DFT results

Formula  Symmetry  Method  Result
K2FeF5·H2O  C2/c  r2SCAN+U  electric field gradient V_zz at O -13.4 ×10²¹ V/m²; O quadrupolar asymmetry parameter η_Q 0.62; O quadrupolar coupling constant C_Q (absolute value) 8.30 MHz; max. NQR freq. (O) 2.34 MHz; electric field gradient V_zz at H 3.04 ×10²¹ V/m²; H quadrupolar asymmetry parameter η_Q 0.14
Al1 Ru5 Sc4  P4/mmm  r2SCAN meta-GGA  spectral position of the reflectivity minimum 600 nm; reflectance at the local minimum of the reflection spectrum 34 %